Ge by PBE+D3(BJ) → bulk modulus 61 GPa; vs lab value: bulk modulus 77.2 GPa
B2 CoFe, biaxially strained by -2.4% in the (001) plane by DFT-r2SCAN → net magnetic moment 2.36 μB/atom; vs lab value: unstrained CoFe (Pm-3m): saturation moment per atom 2.4 μB (nearly complete atomic order)
ordered MnGa0.5Al0.5In in P4mm by DFT-PBEsol (remark: not the ground state) → net magnetic moment 0.71 μB/atom
ZrC in P63mc by DFT-r2SCAN (remark: doubtful) → density of states within about 0.2 eV of the Fermi level 0.055 states/eV per atom